Calculated properties

crystal & system & method & remark & result \\
\hline
transition state for F diffusion into Si-terminated Mo$_{3}$Si(110) & the most weakly bound atom of an adsorbed layer of 10.3 F atoms/nm² (7 per cell), with the others left on the surface, between its most stable site on the surface and that up to 2.15 Å deep & rev-vdW-DF2 & the saddle leads to a state with another adatom moved & vibrational frequency of F in the fixed host (lower of two modes across the path) 402 cm⁻¹; vibrational frequency of F in the fixed host (higher of two modes across the path) 442 cm⁻¹ \\
transition state for diffusion of F into the Ni-terminated δ-Ni2Si(100) surface & axes b < a < c, the most weakly bound atom of an adsorbed layer of 5.7 F atoms/nm² (3 per cell), with the others left on the surface, between its most stable site on the surface and that up to 2.15 Å deep & rev-vdW-DF2 & the saddle leads to a state with another adatom moved & vibrational frequency of F in the fixed host (lower of two modes across the path) 169 cm⁻¹; vibrational frequency of F in the fixed host (higher of two modes across the path) 215 cm⁻¹ \\
the transition state for diffusion of F into the Ir(111) surface & the most weakly bound atom of an adsorbed layer of 10.3 F atoms/nm² (6 per cell), with the others left on the surface, between its most stable site on the surface and that 2.15 to 4.3 Å deep & rev-vdW-DF2 & rough, as the saddle is mainly a motion of other atoms; the saddle leads to a state with a displaced host atom & vibrational frequency of F in the fixed host (lower of two modes across the path) 358 cm⁻¹; vibrational frequency of F in the fixed host (higher of two modes across the path) 393 cm⁻¹ \\
subsurface interstitial F under the Mo/Si-terminated tetragonal MoSi2(110) surface & 1.9 F atoms/nm², most stable site 2.15 to 4.3 Å deep & rev-vdW-DF2 & metastable, as a structure with a displaced host atom lies over 1 eV lower & vibrational frequency of F in the fixed host (lowest of three modes) 312 cm⁻¹; vibrational frequency of F in the fixed host (middle of three modes) 391 cm⁻¹; vibrational frequency of F in the fixed host (highest of three modes) 420 cm⁻¹ \\